Simulation summary

crystal  symmetry  case  theory  remark  result
Sc2Se2Te  #71  (001) biaxial strain, ε = +0.5%  GGA-PBEsol  -  mean atomic volume 26.0 A^3/atom
okayamalite (Ca2B2SiO7)  -  -  r²SCAN  -  CBM effective mass 0.58 mₑ
TaMo3S5Te3  #6  -  r2SCAN+D3(BJ)  -  mean atomic volume 21.0 A^3/atom
NaLaTa2O6  Fm-3m  -  AM05  -  calculated E_g 0.00 eV
Mg3Zr2TaZn3Sn3  #2  ordered P-1 structure with 44% unlike-atom pairs  r²SCAN  -  mass density 7.193 g/cm³; average nearest-neighbor distance 2.935 Å; a-axis lattice constant 6.057 Å; b 9.316 Å; unit cell dimension c 9.536 Å
W2Mo2Se3Te5  #8  -  HSE  -  calculated direct band gap 1.389 eV
Sr2ZnF6  #139  -  HSE06+BSE  -  binding energy E_bind of the lowest momentum-direct exciton 1.784 eV; lowest bright exciton energy 6.893 eV; threshold energy for strong absorption (10 per micrometer) 6.696 eV; reflectivity at 589 nm 4.872 %; index of refraction n for 589 nm light 1.567
Ti3Pt2NiSi3  #156  +2% strain along [11-20], no Poisson relaxation  B3PW91  -  calculated E_g 1.74 eV
Sr3PbS4  #123  cell parameters taken from Sr3CaS4  evGW0@r2SCAN  -  calculated E_g 2.18 eV
PtPdAuGa  #99  -  PET-OMAD-S (machine-learned potential)  -  elastic stiffness c44 60.00 GPa; Poisson's ratio (Hill) 0.382; longitudinal wave speed c_L in a polycrystal 3.928 km s⁻¹; transverse acoustic velocity v_T in polycrystalline form 1.718 km s⁻¹; θ_D^el 234.1 K
K2SnAs2  #72  -  r²SCAN  doubtful  CBM effective mass 0.19 mₑ
In5AsSb4  #166  P = 6 GPa  r²SCAN  -  average DOS within approximately ±0.2 eV of the Fermi level 0.547 states/eV per atom